DFT results

Ge<sub>2</sub>Te (Pmmn) was studied in r2SCAN+rVV10, where its volume per atom equals 26.8 Å³ per atom. Within DFT (r2SCAN), BaMgO<sub>2</sub> (Pnma) is found to have a volume per atom of 14.9 Å³ per atom. Y<sub>4</sub>ZrSi (Cmcm) was studied in DFT (r2SCAN), where its volume per atom equals 28.5 Å³ per atom. Ba<sub>3</sub>Fe<sub>2</sub>Sc<sub>2</sub>As<sub>2</sub>O<sub>5</sub> (I4/mmm) was studied in DFT (r2SCAN), where its volume per atom equals 17.6 Å³ per atom. Within r2SCAN+rVV10, SnWO5 (Pnna) is found to have a volume per atom of 11.7 Å³ per atom. Within r2SCAN+U, NdMn<sub>3</sub>V<sub>4</sub>O<sub>12</sub> (Im-3) is found to have a volume per atom of 10.4 Å³ per atom. Within r2SCAN+U, Mn<sub>2</sub>Au<sub>2</sub>O<sub>5</sub> (P2/m) is found to have a volume per atom of 12.0 Å³ per atom. Within r2SCAN+U, Ni2FeSbO6 (R3) is found to have a volume per atom of 10.6 Å³ per atom. Within DFT (r2SCAN), Al2HfN3 (P3m1) is found to have a volume per atom of 10.9 Å³ per atom. La<sub>2</sub>Th<sub>3</sub> (R-3m) was studied in r2SCAN+rVV10, where its volume per atom equals 32.8 Å³ per atom. Within r2SCAN+rVV10, GaP<sub>3</sub>N<sub>6</sub> (P2<sub>1</sub>/c) is found to have a volume per atom of 11.4 Å³ per atom. PdRu<sub>2</sub>O<sub>4</sub> (P2/m) was studied in DFT (r2SCAN), where its volume per atom equals 13.5 Å³ per atom. MnPdAl<sub>2</sub> (I4/mmm) was studied in DFT (r2SCAN), where its volume per atom equals 14.1 Å³ per atom. Within DFT (r2SCAN), Ti4Mn4Al (Pmma) is found to have a volume per atom of 14.2 Å³ per atom. Cr<sub>2</sub>ReC (R-3m) (no spin) was studied in DFT (r2SCAN), where its volume per atom equals 10.8 Å³ per atom. Within r2SCAN+U, Sr<sub>3</sub>NiO<sub>4</sub> (Pmmn) is found to have a volume per atom of 14.9 Å³ per atom.